DFT results

compound & symmetry & case & theory & electronic density of states near the Fermi level (within about 0.4 eV) [states/eV per atom] \\
\hline
AlInAg$_6$ & No. 123 & substitutional Pt on the Ag site (PtAg) (next to 8 Ag, 2 Al and 2 In), 1 of 24 replaced & HISS & 0.266 \\
CuPtCoTi & No. 47 & substitutional Au on the Pt site (AuPt), 1 of 8 replaced & HSE03 & 0.385 \\
TaNbMo2 & P4/mmm & W substituting for Mo, 6.25% W & GGA-PBEsol & 0.666 \\
MoCS & No. 36 & substitutional P on the S site (PS), 1 of 12 replaced & OFR2 & 0.255 \\